Simulation summary

When lithium iron scandium oxide (Li₂FeScO₄) (I4̄m2) is calculated with r2SCAN+U, the fraction of the positive contribution to thermal expansion canceled by modes with negative Grüneisen parameters at 300 K (r2SCAN+U) is 0.00 %, the r2SCAN+U minimum linear CTE over all directions at 300 K is 6.0 ppm/K and the largest principal coefficient of thermal expansion α_max at 300 K from r2SCAN+U is 35.6 ppm/K.